the Cr-Pt-Ga compound CrPtGa in #156 was studied in HSE, where its calculated energy gap equals 0.00 eV.

niobium silver silicide (NbAgSi₂) in #129 was studied in GGA-PBEsol, where its formation energy equals -0.32 eV/atom.